Calculated properties

| Compound | Symmetry | Theory | Result |
|---|---|---|---|
| Ba2LuIrO6 | Fm-3m | r2SCAN | number of 5p electrons per barium atom in filled states 5.9; centre of gravity of the occupied Ba 5p states with respect to the Fermi energy -12.10 eV; number of 5d electrons per lutetium atom in filled states 1.4; centre of gravity of the occupied Lu 5d states with respect to the Fermi energy -3.94 eV; number of 4f electrons per lutetium atom in filled states 14; centre of gravity of the occupied Lu 4f states with respect to the Fermi energy -3.13 eV |
| AlV3O6 | C2 | r²SCAN+U | number of 3p electrons per aluminum atom in filled states 0.6; barycentre of the filled part of the Al 3p band referenced to the valence band edge E_v -6.49 eV; number of 3d electrons per vanadium atom in filled states 3.2; barycentre of the filled part of the V 3d band referenced to the valence band edge E_v -2.88 eV; number of 2p electrons per oxygen atom in filled states 5.0; barycentre of the filled part of the O 2p band referenced to the valence band edge E_v -5.08 eV |
| LiGaV4O8 | I-4, no. 82 | r²SCAN+U | number of 2p electrons per oxygen atom in filled states 5.0; barycentre of the filled part of the O 2p band referenced to the valence band edge E_v -4.53 eV |
| MgAu6In | Amm2, no. 38 | r2SCAN | number of 5d electrons per gold atom in filled states 9.7; centre of gravity of the occupied Au 5d states with respect to the Fermi energy -4.77 eV; number of 5s electrons per indium atom in filled states 1.3; centre of gravity of the occupied In 5s states with respect to the Fermi energy -6.63 eV; number of 5p electrons per indium atom in filled states 2.6; centre of gravity of the occupied In 5p states with respect to the Fermi energy -4.36 eV |
| Ti6FeNi | I4/mmm, no. 139 | r2SCAN | number of 3d electrons per titanium atom in filled states 3.0; centre of gravity of the occupied Ti 3d states with respect to the Fermi energy -1.38 eV; number of 3d electrons per iron atom in filled states 7.0; centre of gravity of the occupied Fe 3d states with respect to the Fermi energy -1.82 eV; number of 3d electrons per nickel atom in filled states 8.8; centre of gravity of the occupied Ni 3d states with respect to the Fermi energy -2.75 eV |
| Sr2Ti6O11N2 | Cm, no. 8 | r2SCAN | number of 3d electrons per titanium atom in filled states 2.0; barycentre of the filled part of the Ti 3d band referenced to the valence band edge E_v -3.45 eV; number of 2p electrons per oxygen atom in filled states 5.0; barycentre of the filled part of the O 2p band referenced to the valence band edge E_v -3.08 eV; number of 2p electrons per nitrogen atom in filled states 4.2; barycentre of the filled part of the N 2p band referenced to the valence band edge E_v -1.44 eV |
| Y6Pd2Au | Immm, no. 71 | r2SCAN | number of 4d electrons per yttrium atom in filled states 2.0; centre of gravity of the occupied Y 4d states with respect to the Fermi energy -1.57 eV; number of 4d electrons per palladium atom in filled states 9.3; centre of gravity of the occupied Pd 4d states with respect to the Fermi energy -3.72 eV; number of 5d electrons per gold atom in filled states 9.5; centre of gravity of the occupied Au 5d states with respect to the Fermi energy -4.77 eV |
| PbCdOCl2 | P2_1/c, no. 14 | r2SCAN | number of 2p electrons per oxygen atom in filled states 5.1; barycentre of the filled part of the O 2p band referenced to the valence band edge E_v -1.65 eV; number of 3p electrons per chlorine atom in filled states 5.6; barycentre of the filled part of the Cl 3p band referenced to the valence band edge E_v -1.88 eV |